Calculated properties

[rev-vdW-DF2] cyclo[CCHCHCHCH](ads) on Rh(111): smallest bond length between C of the adsorbate and Rh of the surface = 2.06 Å, max. C-C bond length (adsorbate) = 1.48 Å, C-H bond length of the adsorbed species = 1.09 Å